Crystal & Space group & System & Functional & Remark & Result \\
\hline
ZrSnS4 & C2/m & - & MACE-MPA-0 (machine-learned potential) & doubtful: it includes the strain energy of another functional's geometry & formation energy -0.90 eV per atom \\
MnCo & Pm$\bar{3}$m & - & PBEsol & - & DOS within ~0.4 eV of E$_{F}$ 0.880 states/eV per atom; degree of spin polarisation around E$_{F}$ 73.62 %; highest spin moment of any atom 2.739 μB \\
HfZrO4 & Pc & (010) surface, 10.6 Å film & PBE & - & surface energy per unit area 1.08 J m-2 \\
NaLaHfZrO$_{6}$ & Cm & - & r2SCAN & - & calculated energy gap 4.44 eV \\
1T-SnSSe & - & 2D sheet, 3L & HSE06@PBE & doubtful & electron affinity 4.85 eV \\
Si$_{3}$GeC$_{2}$ (010) surface & Cc & slab thickness = 5.0 Å & HSEsol & - & workfunction 5.33 eV \\
TaNbMoWSe$_{8}$ & Pmm2 & - & optB88-vdW & - & formation energy -0.71 eV per atom \\
Mg2SSe & R3m & (11-20) surface, 8.3 Å film & r2SCAN & - & electron affinity 3.05 eV \\